DFT results

formula; symmetry; case; theory; result
NbV4Rh; F-43m, cubic; -1.5% [001] uniaxial strain; r2SCAN; computed band gap Eg 0.0 eV
tin dibromide (SnBr2); Pnma, orthorhombic; -; LDA; volume per atom 28 Å3/atom